Computed values

BaZnGa2Mg (I-4m2) (on the lattice of BaZnGa2Al) was studied in DFT (r2SCAN), where its phonon-limited in-plane resistivity ρ$_{ab}$ at 300 K equals 19.79 uOhm cm, its e-ph resistivity at 300 K (I ∥ c) equals 15.51 uOhm cm, its λ$_e$-ph equals 0.377 and its electron MFP at 300 K equals 9.267 nm. Within DFT (PBEsol), Ti2InGa (P4/mmm) (on the lattice of Ti2InAl) is found to have a phonon-limited in-plane resistivity ρ$_{ab}$ at 300 K of 14.93 uOhm cm, an e-ph resistivity at 300 K (I ∥ c) of 69.54 uOhm cm, a λ$_e$-ph of 0.313 and an electron MFP at 300 K of 6.424 nm. Within DFT (r2SCAN), SrNiCuSi (R3m) (in the unit cell of SrNiCuGa) is found to have a phonon-limited in-plane resistivity ρ$_{ab}$ at 300 K of 11.11 uOhm cm, an e-ph resistivity at 300 K (I ∥ c) of 174.0 uOhm cm, a λ$_e$-ph of 0.301 and an electron MFP at 300 K of 8.962 nm. ScZn$_2$Ga (P4/mmm) was studied in DFT (r2SCAN), where its phonon-limited in-plane resistivity ρ$_{ab}$ at 300 K equals 16.63 uOhm cm, its e-ph resistivity at 300 K (I ∥ c) equals 15.40 uOhm cm, its λ$_e$-ph equals 0.530 and its electron MFP at 300 K equals 6.238 nm. Within DFT (PBEsol), ZrGa$_2$Ge (P4/mmm) is found to have a phonon-limited in-plane resistivity ρ$_{ab}$ at 300 K of 26.91 uOhm cm, an e-ph resistivity at 300 K (I ∥ c) of 36.05 uOhm cm, a λ$_e$-ph of 1.236 and an electron MFP at 300 K of 3.423 nm. Within DFT (r2SCAN), ScPtPdZn (I-4m2) is found to have a phonon-limited in-plane resistivity ρ$_{ab}$ at 300 K of 24.24 uOhm cm, an e-ph resistivity at 300 K (I ∥ c) of 4.744 uOhm cm, a λ$_e$-ph of 0.217 and an electron MFP at 300 K of 13.56 nm. Within DFT (r2SCAN), Zn$_3$Cu (P6$_3$/mmc) is found to have a phonon-limited in-plane resistivity ρ$_{ab}$ at 300 K of 3.949 uOhm cm, an e-ph resistivity at 300 K (I ∥ c) of 3.701 uOhm cm, a λ$_e$-ph of 0.286 and an electron MFP at 300 K of 22.53 nm. Within DFT (r2SCAN), CdZr$_2$N (R-3m) is found to have a phonon-limited in-plane resistivity ρ$_{ab}$ at 300 K of 25.36 uOhm cm, an e-ph resistivity at 300 K (I ∥ c) of 36.75 uOhm cm, a λ$_e$-ph of 0.413 and an electron MFP at 300 K of 6.309 nm. Within DFT (PBEsol), LaYGeSe (R3m) (remark: doubtful) is found to have a phonon-limited in-plane resistivity ρ$_{ab}$ at 300 K of 48.14 uOhm cm, an e-ph resistivity at 300 K (I ∥ c) of 67.31 uOhm cm, a λ$_e$-ph of 0.161 and an electron MFP at 300 K of 10.63 nm. Hf$_4$AlN$_2$Te (P-6m2) was studied in DFT (r2SCAN), where its phonon-limited in-plane resistivity ρ$_{ab}$ at 300 K equals 27.31 uOhm cm, its e-ph resistivity at 300 K (I ∥ c) equals 92.97 uOhm cm, its λ$_e$-ph equals 0.472 and its electron MFP at 300 K equals 5.200 nm. ZrNi$_4$Ag (F-43m) (biaxially strained by -1.2% in the (001) plane) was studied in DFT (r2SCAN), where its phonon-limited in-plane resistivity ρ$_{ab}$ at 300 K equals 11.88 uOhm cm, its e-ph resistivity at 300 K (I ∥ c) equals 12.48 uOhm cm, its λ$_e$-ph equals 0.138 and its electron MFP at 300 K equals 10.54 nm. Lu$_2$SbTe (R3m) (in the unit cell of Y$_2$SbTe) was studied in DFT (PBEsol), where its phonon-limited in-plane resistivity ρ$_{ab}$ at 300 K equals 48.42 uOhm cm, its e-ph resistivity at 300 K (I ∥ c) equals 172.6 uOhm cm, its λ$_e$-ph equals 0.432 and its electron MFP at 300 K equals 3.873 nm.